{"compound": "SrCaYBiO6", "space_group": "P-1, No. 2", "method": "DFT-r2SCAN", "computed min. direct gap (incl. SOC) [eV]": 2.99}
{"compound": "stannite Cu2CdSnS4", "space_group": "I-42m, No. 121", "measured": "band gap = 1.41 eV", "method": "DFT-r2SCAN", "computed min. direct gap (incl. SOC) [eV]": 0.26}
{"compound": "LiTlCl4", "space_group": "C2/m, No. 12", "method": "r2SCAN+rVV10", "computed min. direct gap (incl. SOC) [eV]": 2.45}
{"compound": "Pb2CdO2Br2", "space_group": "C2/m, No. 12", "method": "r2SCAN+rVV10", "computed min. direct gap (incl. SOC) [eV]": 2.57}
{"compound": "Sr2YSbO6", "space_group": "Fm-3m, No. 225", "method": "DFT-r2SCAN", "computed min. direct gap (incl. SOC) [eV]": 4.61}
{"compound": "RaGa2I6", "space_group": "R3, No. 146", "method": "r2SCAN+rVV10", "computed min. direct gap (incl. SOC) [eV]": 2.92}
{"compound": "CaBi6V4O20", "space_group": "P-1, No. 2", "method": "DFT-r2SCAN", "computed min. direct gap (incl. SOC) [eV]": 3.01}
{"compound": "CH2HgN5", "space_group": "P21/c, No. 14", "method": "r2SCAN+rVV10", "computed min. direct gap (incl. SOC) [eV]": 3.74}
{"compound": "altaite (PbTe)", "measured": "smallest direct gap = 0.32 eV (rocksalt, 300 K, direct)", "method": "r2SCAN+rVV10", "computed min. direct gap (incl. SOC) [eV]": 0.09}
{"compound": "K2Sn(SH)6", "space_group": "R-3, No. 148", "method": "r2SCAN+rVV10", "computed min. direct gap (incl. SOC) [eV]": 2.52}
{"compound": "BiAuCl4", "space_group": "C2/c, No. 15", "method": "r2SCAN+rVV10", "computed min. direct gap (incl. SOC) [eV]": 1.84}
{"compound": "InSb3S6", "space_group": "Cmc21", "method": "r2SCAN+rVV10", "computed min. direct gap (incl. SOC) [eV]": 1.58}